## a-AlOF, reaction Al* + 3 F* + 3 SiH4(g) → Al vacancy + AlH3(g) + 3 SiH3F(g) at a top Al atom (originally bonded to 4 F and 2 O), 1.39 nm² supercell with the surface rebuilt
RPBE//r2SCAN+rVV10 results
remark: r2SCAN+rVV10 missed its lab check on which materials etch; one site of one small amorphous model
ΔE_rxn per atom removed (overall reaction): 4.92 eV

## ordered Ga0.25Al0.75P (P-43m), Bi_{P}, ordered alloy
r2SCAN results
bismuth Bader net charge at a total defect charge of +1: -1.18 e
bismuth Bader net charge at a total defect charge of 0: -1.45 e

## gas-phase abstraction reaction of H atoms with IrCl(CO)3 to give Ir(CO)3 and HCl
PW6B95-D3(BJ)//ωB97X-D3(BJ) results
remark: the same calculation in ωB97M-V missed its lab check on transition metals' reaction enthalpies; strong spin-orbit coupling is left out
ΔH of reaction at 298 K: -45.6 kJ/mol

## alpha-quartz SiO2 (P3221), F_{i}-F_{i} pair, charge -1, spin 1/2, about C1 symmetry, nucleus: F with 1 Si at 1.70 Å, part of the defect, 2.46 Å from the atom with the most spin
DD-PBE0 on HSE06 geometries results
remark: this charge is never the stable one; HSE06, which gave the structure, may spread the hole too far
isotropic ¹⁹F hyperfine coupling constant: -25.8 MHz
axial component b of the fluorine-19 hyperfine interaction (A∥ = a_iso + 2b): 4.76 MHz
net spin within the atom's Voronoi cell: -0.003 electrons